According to PBE, a (11-20)-oriented alpha-hafnium metal surface (4.8 Å film) has a workfunction of 3.37 eV. Experimentally, Hf (P63/mmc) has a work function of 3.6 eV (thermionic).
At the PBE level, MgHgGeSe4 (space group C2, monoclinic) shows a lattice parameter a of 8.222 Å, a lattice parameter b of 11.41 Å, a lattice parameter c of 5.815 Å, a D_calc of 5.277 g/cc, an average nearest-neighbour interatomic distance of 2.483 Å and a mean bond length at the Hg site for 4-fold coordination of 2.728 Å.